Formula  Space group  Functional  Result
Ba₁₂SrCa₃  P4/mmm, No. 123  DFT-r2SCAN  fractional change in magnetic moment per fractional change in volume 0.32; bulk modulus under hydrostatic loading 9.9 GPa
Y₃ZrZn₂  P4/mmm, No. 123  DFT-r2SCAN  ΔH_f -0.20 eV per atom
Ba₂SnS₄  P2₁/c, No. 14  r2SCAN+rVV10  elastic tensor component C11 52.4 GPa; elastic tensor component C12 36.1 GPa; elastic tensor component C13 25.5 GPa; elastic tensor component C22 49.5 GPa; elastic tensor component C23 26.1 GPa; elastic tensor component C33 72.0 GPa
La₆MgTe₈  Fm3̄m, No. 225  r2SCAN+rVV10  shortest Mg–Te bond length 3.07 Å; shortest La–Te bond length 3.21 Å
ZrTa2Se6  C2/m  r2SCAN+rVV10  hyperbolic bandwidth 0.33 eV; mean interband ε″ (800–2500 nm) 9.1
Rb2Hg2Te2Se  C2/m  r2SCAN+rVV10  electron effective mass along the b axis 0.16 m0; conduction-band effective mass 5° off the bc-plane normal 0.26 m0; electron m* at 5° relative to the c axis 2.8 m0
Ni₄CoPdSe₈  F4̄3m, No. 216  r2SCAN+SOC  local orbital moment on Ni for spin quantisation along the a axis 0.031 μ_B; local orbital moment on Co for spin quantisation along the a axis 0.104 μ_B; local orbital moment on Pd for spin quantisation along the a axis 0.024 μ_B
CsPd2Hg  R-3m  DFT-r2SCAN  calculated energy band gap 0.00 eV
ThSiSe  I4/mmm, No. 139  DFT-r2SCAN  plasma energy 2.91 eV; rms band velocity at the Fermi level 7.31 ×10⁵ m/s; figure of merit ρ_0λ 46.9 ×10⁻¹⁶ Ω m²; plasma frequency along the direction where it is lowest 0.63 eV; largest intraband plasma frequency 3.53 eV; ρλ product along the best axis 32.1 ×10⁻¹⁶ Ω m²
Sr₂CuAu₄Ga₃  P4̄m2, No. 115  DFT-r2SCAN  avg. Bader charge (Sr) 1.45 e; avg. Bader charge (Cu) 0.05 e; avg. Bader charge (Au) -1.00 e; avg. Bader charge (Ga) 0.35 e
Nb₄Co₂C  Fd3̄m, No. 227  DFT-r2SCAN  cobalt site moment 1.52 μ_B
MnCo  Imma, No. 74  DFT-r2SCAN  DOS(E_F) 0.46 per eV per atom
Ca₂OBrF  C2/m, No. 12  DFT-r2SCAN  splitting of the top two valence bands 0.00 eV
Ti₂VO₅  C2/c, No. 15  r2SCAN+U  hole effective mass at 16° from the normal to the bc plane 10 m0; m_h* (∥ b) 15 m0; m_h at 16° to [001] 21 m0
Ni3Te4Se2  C2/m  DFT-r2SCAN  cell volume per atom 21.1 Å3/atom
BaRuGe  P4/nmm, No. 129  r2SCAN+rVV10  avg. Bader charge (Ba) 1.09 e; avg. Bader charge (Ru) -0.57 e; avg. Bader charge (Ge) -0.51 e